DFT results

DFT-r2SCAN run on Nb5GaSb2 [I4/mcm] finished: formation energy from the elements = -0.4 eV/atom
DFT-r2SCAN run on UGeTe₄ [#36] finished: formation energy from the elements = -0.6 eV/atom
DFT-PBEsol run on Dy₅Mg₂ [#139] finished: formation energy from the elements = 0.0 eV/atom
DFT-r2SCAN run on Ni₂PtB [#63] finished: formation energy from the elements = -0.2 eV/atom
DFT-r2SCAN run on Ga₂Al₄O₉ [#165] finished: formation energy from the elements = -2.9 eV/atom
DFT-r2SCAN run on Cr₂GaC MAX phase, NSP calculation finished: formation energy from the elements = 0.0 eV/atom
DFT-r2SCAN run on Ti₂NbO₆ [#136] finished: formation energy from the elements = -3.1 eV/atom
HSE06+D3 run on PdSe₂O₅ [#15] finished: formation energy from the elements = -0.6 eV/atom
DFT-r2SCAN run on NaTl [Fd-3m] finished: formation energy from the elements = -0.2 eV/atom; vs lab value: formation enthalpy -33.08 kJ/mol (298 K)
DFT-r2SCAN run on Ta₂Mo₂C₃ [#12] finished: formation energy from the elements = -0.4 eV/atom
DFT-r2SCAN run on Y₂Mo₃Ge₄ [#14] finished: formation energy from the elements = -0.6 eV/atom
DFT-r2SCAN run on Rh2Pt5 [C2/m] finished: formation energy from the elements = 0.0 eV/atom